DFT results

Within hybrid DFT (HSE06), a V$_{\mathrm{In}}$ center in c-indium oxide (charge +2, spin 3/2, on the In site with 6 O at a mean 2.19 Å, about C2 symmetry, nucleus: In with 5 O at 2.10 to 2.19 Å, 4.57 Å from the atom with the most spin, mean of 2 alike) (remark: a lower, rearranged state exists; the state is in doubt; the ground state is unsure; the isotropic part lacks core polarization) is found to have an isotropic ¹¹⁵In hyperfine coupling a of -9.80 MHz and an axial ¹¹⁵In hyperfine coupling b (A∥ = a + 2b) of 0.28 MHz.
Within r²SCAN on HSE06 geometries, Li$_{\mathrm{Zn}}$-H$_{\mathrm{i}}$ in monoclinic IGZO (P2/m) (Ga and Zn ordered in rows, charge +1, spin 1/2, about C1 symmetry, nucleus: In with 6 O at 2.14 to 2.29 Å and 1 H at 2.41 Å, 4.75 Å from the atom with the most spin) (remark: the isotropic part lacks core polarization) is found to have an isotropic ¹¹⁵In hyperfine coupling a of -43.6 MHz and an axial ¹¹⁵In hyperfine coupling b (A∥ = a + 2b) of 0.76 MHz.